DFT results

- amorphous SiO₂ surface model (OH coverage = 4.1 nm⁻²), band of the O-H stretch of hydrogen-bonded OH bonded to Si (one mode per cell) at the reacting site before the step O-H* + O-Hf(NEtMe)3* → (O)2Hf(NEtMe)2* + HNEtMe (earlier: Hf(NEtMe)4 binds at O-H and loses NEtMe as HNEtMe), slab model with a cell area of 1.5 nm²: rev-vdW-DF2 (remark: one small patch, and a learned potential made the glass) mean bond distance of the stretching bonds 1.006 Å
- TaSi₂ (tantalum disilicide) (P6₂22): PBEsol on rescaled r²SCAN geometries Fermi-level density of states D(EF) of the bulk crystal 0.326 states/(eV atom)
- amorphous HfO₂ (6.7 F nm⁻²), reaction Hf(acac)4* → Hf vacancy + Hf(acac)4(g) at a top Hf atom (originally bonded to 5 F and 1 O), in-plane supercell area: 1.19 nm2: HSE06-D3(BJ)//r²SCAN+rVV10 (remark: not checked against measurements; a state may be metastable; crowded by its periodic images; one patch of a glass that a learned potential made; the surface is metastable, as it has a lower form) etch product desorption energy 4.85 eV
- reaction Al(CH3)3* → Al(CH3)2* + CH3* on Al/Ni-terminated NiAl(110) precovered with 3.7 (Cp) per nm², periodic surface cell of 1.64 square nanometres: RPBE//rev-vdW-DF2 (remark: the barrier may be too high, as the path starts above the reactants' lowest state; the saddle has no imaginary mode on a rigid slab; the saddle is mainly another motion than the bond's breaking; it binds differently on the clean surface; the clean surface's cell may differ in width) ETS(covered) − ETS(clean), both relative to the gas phase 1.72 eV
- an isolated pair of neutral Li and W atoms, lowest electronic state found, head-on collision, by centre-of-mass energy: scalar-relativistic r²SCAN (remark: not checked against measurements) r_min(E = 300 eV) 0.533 Å, r_min(E = 1000 eV) 0.3487 Å, r_min(E = 3000 eV) 0.219 Å
- wurtzite CoO(0001) with 5.7 bridging OH per nm² (a model of cobalt's native oxide) versus amorphous SiO2 with 4.1 OH per nm², initial uptake of bis(cyclopentadienyl)ruthenium with no inhibitor, at 10 Pa precursor: transition-state theory on rev-vdW-DF2//r²SCAN+rVV10 (no better than guessing on published processes) (remark: this method missed its lab check on sticking probabilities; first steps on ideal surfaces, not a film's selectivity; one patch of a glass that a learned potential made; the slab has a lower form; this approach missed its lab check on selectivity; this method nearly closes the oxide's gap; uptake on oxidised Co is rough) log10 of the uptake rate on oxidised Co over that on SiO₂ at 150 °C 13.2, log10 of the uptake rate on oxidised Co over that on SiO₂ at 250 °C 10.0, log10 of the uptake rate on oxidised Co over that on SiO₂ at 350 °C 7.8
- unsupported (100) nanosheet comprising 6 cationic layers of m-Hf₀.₅Zr₀.₅O₂ (P21/c), hafnium planes alternating with zirconium planes, each surface having 2 oxygen atom(s) per 27 Å² cell replaced with 2 fluorine atoms apiece: r²SCAN+rVV10 (remark: not checked against measurements) d_1,2 (cation layers numbered from the surface, mean of both surfaces) 2.518 Å, d_2,3 (cation layers numbered from the surface, mean of both surfaces) 2.760 Å, d_3,4 (cation layers numbered from the surface, mean of both surfaces) 2.307 Å
- am-Al₂O₃ with a surface OH concentration of 7.2 per nm², O atom (bonded to C) of intact adsorbed RuCpEt(CO)2, adsorbed at a surface density of 0.90 × 10¹⁴ per cm²: r²SCAN on r²SCAN+rVV10 geometries (remark: one small patch, and a learned potential made the glass; the surface is metastable, as it has a lower form) atoms-in-molecules (AIM) charge on O in the ground state -1.15 e, final-state Bader charge of O, including the core-hole charge -0.67 e, Bader electron gain ΔN of the adsorbate in response to core ionization (overestimates the transferred charge) 0.07